Calculated properties

HSE06@PBE predicts that a neutral Te-on-Al antisite defect (site 1 of 2) in defect chalcopyrite CdAl2Te4 (periodic cell with 35 atoms) (remark: doubtful) has a calculated largest gap near EF of 0.617 eV and a total magnetic moment per cell of 1 Bohr magnetons.

DFT (PBEsol) predicts that Pb5CdTe6 in C2/m (remark: doubtful: the gap is so narrow that the bands may be inverted) has a mh* (harmonic average over directions) of 0.199 m₀.

DFT (PBEsol) gives the ordered MnP0.5As0.5(010) surface in #26 (thickness t = 5.9 Å) a density of states N(E) averaged over approximately EF ± 0.2 eV of 0.836 states/eV per atom, a spin polarization around the Fermi energy of 5.65 % and a highest spin magnetic moment among all atomic sites of 2.607 Bohr magnetons.

DFT (r2SCAN) gives a sheet of Mn2PAsS6 in Cm (1 layer) a net spin moment of 0.80 μ_B/atom.

rev-vdW-DF2 predicts that the Li2AgGe(110) surface in #225 (thickness t = 8.7 Å) (remark: doubtful: it includes the strain energy of another functional's geometry) has a surface energy σ of 0.71 J m-2.

PET-OMat-S (machine-learned potential) gives a P dopant on a Si site in zinc-blende SiC (substitution level 1/16) a substitution energy of 0.69 eV.

DFT (PBE) gives the (001) facet of lime (CaO) (thickness t = 4.8 Å) a calculated lowest direct band-gap energy E_dir of 2.571 eV. As measured, bulk CaO (NaCl type, Fm-3m) has a smallest direct gap of 6.88 eV (single crystal, 2 K, direct gap at X point).

DFT (PBEsol) predicts that Hf2ZrMoPb2 in #12 has a unit cell dimension a of 15.81 Å, a cell length b of 3.727 Å and a c of 4.619 Å.

PBE+D3(BJ) gives a 2D slab of YTaSe6 in #6 (thickness 1 layer) an average nearest-neighbour interatomic distance of 2.597 Å, a thickness between the outermost atoms of 6.825 Å, a unit cell dimension a of 3.608 Å and a cell length b of 5.270 Å.

DFT (PBEsol) predicts that the Cd3SSe2(010) surface in #44 (thickness t = 19.1 Å) has an EA of 4.73 eV.

PET-OMat-S+D3(BJ) (machine-learned potential) predicts that Ga substituting for Al in Li2InAlSe4 in I-4 (1 in 4) has a substitution energy of 0.70 eV.

DFT-LDA predicts that P substituting for Se (next to 3 Mg and 1 Zn) in MgZnSe2 in R3m (1 in 14) has a unit cell dimension a of 4.019 Å, a c of 20.06 Å, an average distance from the dopant site to its 4 nearest neighbors of 2.410 Å and a ΔV_atom/V_atom of -0.470 %.

DFT (PBEsol) gives the PrNi2B2C(100) surface in #139 (thickness t = 3.6 Å) a work function φ of 4.09 eV.

AM05 gives rutile SnO2 in #136 a calculated lowest direct band-gap energy E_dir of 1.031 eV. When it is measured, the band gap is 3.6 eV (tetragonal).

DFT (PBEsol) gives the ordered Ta0.5Nb0.5P2(010) surface in #8 (thickness t = 6.5 Å) a surface energy σ of 2.10 J m-2.

DFT (PBEsol) gives ZrWN2 in P3 a calculated energy gap between occupied and unoccupied states of 0.000 eV.

DFT (PBE) gives the KYS2(11-20) surface in #166 (thickness t = 10.1 Å) an EA of 2.41 eV.

PBE+D3(BJ) gives MoCrS2Se2 in #156 a C33 of 43.34 GPa, a C44 of 11.76 GPa and a VRH Poisson's ratio of 0.258.

SevenNet-l3i5+D3(BJ) (machine-learned potential) gives a neutral Li interstitial in Sn3GeO8 in P2/m (24-atom cell, from the pure elements) a formation energy E_f of -1.09 eV.

DFT (PBE) predicts that B3N2P in Cm has a minimum distance between any two atoms of 1.416 Å.

BLYP predicts that a neutral Si-on-Co antisite defect in fluorite-type CoSi2 in #225 (periodic cell with 24 atoms) has a density of states N(E) averaged over approximately EF ± 0.4 eV of 0.248 states/eV per atom.

HSE06@PBE gives Ge substituting for Sn in K2Sn2O3 in I213 (1 in 8) (remark: doubtful) a calculated largest gap near EF of 1.718 eV.

DFT (PBE) predicts that the marcasite-type RuAs2(010) surface in #58 (thickness t = 15.4 Å) has an ionisation energy of 4.95 eV.

DFT (PBE) predicts that the ordered Mg0.6Zn0.4O(100) surface in #12 (thickness t = 13.1 Å) has an average nearest-neighbour interatomic distance of 2.032 Å, a separation of the film's two opposite outermost atomic planes of 11.96 Å and a minimum distance between any two atoms of 1.908 Å.

DFT-LDA gives Cs2NaScF6 in P4/mmm an enthalpy of formation of -3.76 eV/atom.

WC predicts that IrGe in #62 has a density of states N(E) averaged over approximately EF ± 0.2 eV of 0.536 states/eV per atom.

MACE-MPA-0+D3(BJ) (machine-learned potential) gives a sheet of WMoSe4 in Pmmn (2 layers) a cleaving energy of 0.50 J m-2.

r²SCAN+rVV10 gives the (11-20) surface of GaAlNAs in R3m (3.5 Å film) (remark: doubtful: it includes the strain energy of another functional's geometry) a surface energy σ of 0.35 J m-2.

PW91 predicts that a neutral Pb vacancy in a sheet of PbSiCTe (36-atom cell) (remark: doubtful: the moment doesn't fit the electron count, so bands are partly filled on this k-mesh) has a total magnetic moment per cell of 0.500 Bohr magnetons and a highest spin magnetic moment among all atomic sites of 0.046 Bohr magnetons.

DFT-LDA gives a neutral O interstitial defect in KFeCl4 in #14 (24-atom supercell, referenced to the pure elements) (remark: doubtful: it includes the strain energy of another functional's geometry) a formation energy E_f of 0.07 eV.

TPSS predicts that Hf8AlGe3 in #89 has a density of states N(E) averaged over approximately EF ± 0.4 eV of 0.523 states/eV per atom.

PW91 gives the ordered Hg0.5Zn0.5Te(11-20) surface in #160 (thickness t = 8.9 Å) an ionisation energy of 5.09 eV.